Formula  Case  Functional  Remark  Valence band top measured from that of the wurtzite phase, using anion alignment [eV]  Conduction band edge position relative to the wurtzite conduction band edge, aligned at the anions [eV]
cubic zinc-blende Al$_{0.67}$Sc$_{0.33}$N with 4.17% of the cations substituted by Mg and 4.17% by Hf  zero external stress, random alloy modelled by one Al$_{28}$Sc$_{16}$Hf$_{2}$Mg$_{2}$N$_{48}$ SQS  HSE06 on r2SCAN+rVV10 geometries  not checked against measurements  0.09  -0.52
(Be, Ge) co-doped layered hexagonal GaN with 8.33% Be and 8.33% Ge on the cation sites, layers held flat  zero external stress, random alloy modelled by one Ga$_{40}$Be$_{4}$Ge$_{4}$N$_{48}$ SQS  HSE06 on r2SCAN+rVV10 geometries  not checked against measurements  0.37  -0.07
(Ga, La) co-doped layered hexagonal AlN with 12.5% Ga and 12.5% La on the cation sites, layers held flat  zero external stress, random alloy modelled by one Al$_{36}$Ga$_{6}$La$_{6}$N$_{48}$ SQS  HSE06 on r2SCAN+rVV10 geometries  not checked against measurements  0.63  -0.13
layered hexagonal (held flat) AlN with Be on 4.17% of the cation sites and Ge on 4.17% of the cation sites  stress-free, one quasi-random Al44Be2Ge2N48 cell  HSE06 on r2SCAN+rVV10 geometries  not checked against measurements  1.13  0.05
zinc blende ZnS with Cd on 25% of the cation sites  stress-free, one quasi-random Zn36Cd12S48 cell  HSE06 on r2SCAN+rVV10 geometries  not checked against measurements  -0.01  -0.08
rock salt GaN with Cr on 16.7% of the cation sites  stress-free, one quasi-random Ga40Cr8N48 cell  HSE06 on r2SCAN+rVV10 geometries  not checked against measurements; an electronic state is unsure  -1.50  -0.49
(Mg, Hf)-codoped Al$_{0.75}$Sc$_{0.25}$N in the rocksalt structure (8.33% and 8.33% of cation sites, respectively)  zero external stress, random alloy modelled by one Al$_{28}$Sc$_{12}$Hf$_{4}$Mg$_{4}$N$_{48}$ SQS  HSE06 on r2SCAN+rVV10 geometries  not checked against measurements  0.62  -0.62
Zn$_{0.67}$Mg$_{0.33}$O in the NaCl (B1) structure with 4.17% lanthanum on the metal sites and compensating metal vacancies on 2.08% of them  zero external stress, random alloy modelled by one Zn$_{29}$Mg$_{16}$La$_{2}$O$_{48}$ SQS  HSE06 on r2SCAN+rVV10 geometries  not checked against measurements  0.20  0.43
layered hexagonal (held flat) BeO with Zn on 4.17% of the cation sites  stress-free, one quasi-random Be46Zn2O48 cell  HSE06 on r2SCAN+rVV10 geometries  not checked against measurements  -0.20  -1.40
(In, La) co-doped layered hexagonal AlN with 8.33% In and 8.33% La on the cation sites, layers held flat  zero external stress, random alloy modelled by one Al$_{40}$In$_{4}$La$_{4}$N$_{48}$ SQS  HSE06 on r2SCAN+rVV10 geometries  not checked against measurements  0.43  0.15
(B, Gd) co-doped layered hexagonal AlN with 8.33% B and 8.33% Gd on the cation sites, layers held flat  zero external stress, random alloy modelled by one Al$_{40}$B$_{4}$Gd$_{4}$N$_{48}$ SQS  HSE06 on r2SCAN+rVV10 geometries  not checked against measurements; 4f levels left out  0.72  -0.15
(Ca, Zr) co-doped layered hexagonal Al$_{0.75}$Sc$_{0.25}$N with 8.33% Ca and 8.33% Zr on the cation sites, layers held flat  zero external stress, random alloy modelled by one Al$_{28}$Sc$_{12}$Zr$_{4}$Ca$_{4}$N$_{48}$ SQS  HSE06 on r2SCAN+rVV10 geometries  not checked against measurements  0.47  -0.26
cubic zinc-blende AlN with 8.33% of the cations substituted by Zn and 8.33% by Ge  zero external stress, random alloy modelled by one Al$_{40}$Zn$_{4}$Ge$_{4}$N$_{48}$ SQS  HSE06 on r2SCAN+rVV10 geometries  not checked against measurements  0.37  -0.39
zinc blende Al0.67Sc0.33N with C on 2.08% of the anion sites and O on 2.08% of the anion sites  stress-free, one quasi-random Al32Sc16CN46O cell  HSE06 on r2SCAN+rVV10 geometries  not checked against measurements  -0.11  -0.63
(Be, Si)-codoped AlN in the rocksalt structure (25% and 25% of cation sites, respectively)  zero external stress, random alloy modelled by one Al$_{24}$Be$_{12}$Si$_{12}$N$_{48}$ SQS  HSE06 on r2SCAN+rVV10 geometries  not checked against measurements  0.09  -0.13
(Ca, Sn) co-doped layered hexagonal AlN with 25% Ca and 25% Sn on the cation sites, layers held flat  zero external stress, random alloy modelled by one Al$_{24}$Ca$_{12}$Sn$_{12}$N$_{48}$ SQS  HSE06 on r2SCAN+rVV10 geometries  not checked against measurements  0.29  0.31